r²SCAN+D3(BJ) run on Hf4ZrTiS2Se10 (P1) finished: a-axis lattice constant = 7.148 Å, b = 7.414 Å, length of lattice vector c = 9.611 Å, mass density = 6.502 g/cc, average nearest-neighbour interatomic distance = 2.587 Å, min. Zr–1NN distance = 2.670 Å